First-principles data

Task: estimate the r2SCAN on HSE06 geometries result for a substitutional B impurity next to a substitutional N impurity in Si (charge -1, spin 1/2, about C3v symmetry, nucleus: Si with 1 B at 2.01 Å and 3 Si at 2.36 to 2.38 Å, 2.01 Å from the atom with the most spin, mean of 3 alike) (remark: sensitive to the k-mesh).
Answer: integrated spin magnetization in the atom's Voronoi volume 0.010 electrons